With GW (G0W0 from r2SCAN), we obtain for Ca$_{3}$Al$_{2}$Si$_{3}$O$_{12}$ garnet a computed band gap of 8.56 eV.